Computed values

compound  space group  system  theory  valence band maximum below the vacuum level [eV]
SrGeO3  P-1  (011) surface, ending in Sr (out of SrO2) over O, 2 O (out of GeO3), O, SrGe, GeO (out of GeO3), O, Sr, 2 O (out of SrO2) and Ge2O2, from the bulk band edges  hybrid DFT (HSE06)  6.2